AcRhC [P42/mmc] by DFT (PBEsol) => electrical resistivity of a square nanowire 8 nm wide at room temperature 17.9 μΩ·cm
Ni2CeKP2 [P-3m1] by DFT (PBEsol) => electrical resistivity of a square nanowire 8 nm wide at room temperature 28.6 μΩ·cm
Be2Ir [I4/mmm] by DFT (PBEsol) => electrical resistivity of a square nanowire 8 nm wide at room temperature 18.9 μΩ·cm
AlTh2 [I4/mcm] by DFT (PBEsol) => electrical resistivity of a square nanowire 8 nm wide at room temperature 34.3 μΩ·cm